DFT results

Nb2Co3Ni3 (Pmmm)
functional: DFT-r2SCAN
magnetization M: 0.09 μ_B/atom

BaNi4Sb2 (R-3m)
functional: DFT-r2SCAN
spectral width of the hyperbolic regime: 0.00 eV
absorptive part ε_2 of the interband dielectric function averaged from 800 to 2500 nm: 30

Li3Sc3TcO8 (R-3m)
functional: DFT-r2SCAN
hole effective mass in the ab plane: 2.6 m_e
c-axis hole mass m_h,c: 5.9 m_e

Rb4AuOI (Cmcm)
functional: r²SCAN+rVV10
nearest-neighbour bond length d(Rb–O): 2.68 Å
nearest-neighbour bond length d(Rb–Au): 3.61 Å
nearest-neighbour bond length d(Rb–I): 3.62 Å